First-principles data

optB88-vdW run on tetragonal Pd2HfSr(110) surface in P4/mmm, film 4.8 angstroms in thickness finished: theoretical E_g = 0.00 eV
DFT (PBEsol) run on trigonal Sn2NiPd(10-10) surface in P-3m1, film 13.9 angstroms in thickness finished: surface energy = 1.17 J m-2
PBEsol+U run on cubic TiAu3NaTe4 in P-43m finished: single-crystal elastic constant C44 = 2.08 GPa, Poisson's ratio (Hill) = 0.453
Stillinger-Weber (force field) run on CdZn3S3Se in Cm finished: bulk modulus K = 81 GPa